Compound	Symmetry	System	Functional	Maximum principal long-wavelength index of refraction	Effective single-oscillator energy [eV]
orthorhombic CaTiO3	Pnma	-	r2SCAN with the gap of HSE06, with independent particles	2.23	7.1
B2S3	No. 36	-	r2SCAN with the gap of HSE06, with independent particles	2.59	5.6
2H-CuScO2	P63/mmc	-	r2SCAN with the gap of HSE06, with independent particles	2.24	6.4
SnGe2O6	No. 162	-	r2SCAN with the gap of HSE06, with independent particles	1.95	10.4
zinc-blende BeTe	-	-	r2SCAN with the gap of HSE06, with independent particles	2.61	6.4
LiInS2	No. 33	-	r2SCAN with the gap of HSE06, with independent particles	2.17	6.6
Li2Mg3Be12SiN12	P-31m	-	r2SCAN with the gap of HSE06, with independent particles	2.13	10.3
Lu3Mg2GaTi2O12	I41/acd	gap: G0W0	r2SCAN with the gap of G0W0 from r2SCAN, with independent particles	1.90	11.3
B8AsP	No. 160	-	r2SCAN+rVV10 with the gap of HSE06, with independent particles	2.79	6.8
Sn2Ge3SiO12	No. 35	-	r2SCAN with the gap of HSE06, with independent particles	1.95	11.4
wurtzite BeS	-	gap: G0W0	r2SCAN+rVV10 with the gap of G0W0 from r2SCAN, with independent particles	2.17	9.5
CaCdSeS	R3m	-	r2SCAN with the gap of HSE06, with independent particles	2.48	6.2
AlSi4C4N	No. 156	-	r2SCAN with the gap of HSE06, with independent particles	2.41	8.5
Hf4TiSn3O16	P2	-	r2SCAN with the gap of HSE06, with independent particles	2.06	9.7
SnSeS	No. 160	-	r2SCAN with the gap of HSE06, with independent particles	2.83	5.1
BiMg2SbO6	R3	gap: HSE06	r2SCAN with the gap of HSE06, with independent particles	2.06	8.4
ThSeS	No. 216	-	r2SCAN with the gap of HSE06, with independent particles	2.80	5.3
Zn(N3)2	C2	-	r2SCAN with the gap of HSE06, with independent particles	2.10	7.5
BeB2	F-43m	gap: HSE06	r2SCAN with the gap of HSE06, with independent particles	3.52	3.9
LaB3O6	No. 29	-	r2SCAN with the gap of HSE06, with independent particles	1.81	13.8
BaB4O7	No. 155	-	r2SCAN with the gap of HSE06, with independent particles	1.63	13.7
Li2CuBN2	No. 136	-	r2SCAN+rVV10 with the gap of HSE06, with independent particles	2.29	6.6
MgBe7Te8	No. 5	-	r2SCAN+rVV10 with the gap of HSE06, with independent particles	2.58	6.1
AgAlP2S6	No. 163	-	r2SCAN with the gap of HSE06, with independent particles	2.65	6.0